Computed values

1. magnesium niobium nitride (MgNb₂N₄) (Pm): r2SCAN volume 12 Å³/atom
2. cesium chromium fluoride (CsCr₂F₆) (Imma): r²SCAN+rVV10 magnetic moment 0.8 μB/atom